DFT results

hydroxylated monoclinic ZrO2(-111), with 4.5 bridging OH per nm², surface Zr atom (bonded to 6 O; 1.4 Å below the adsorbate-free surface's top heavy atom) beside intact adsorbed NH3, coverage 0.75 per nm²; PBEsol ΔSCF on r²SCAN+rVV10 geometries (remark: its lab check passed, but had no case like this; its calibration, in a metal, may not carry over; a bond of the surface opens; less sure for a transition metal in a compound); core-level Zr 3d5/2 binding energy (from the vacuum level of the adsorbate-free surface, calibrated to one measured line) 186.13 eV
hydroxylated bixbyite In2O3(111), with 3.4 bridging OH per nm², reaction OH* + HCOOH → O2CH* + H2O (surface group's replacement), 1.78 nm² cell; rev-vdW-DF2//r²SCAN+rVV10 (remark: not checked against measurements; a more strongly bound state lies off this path); adsorption energy before reaction (negative if bound) -0.80 eV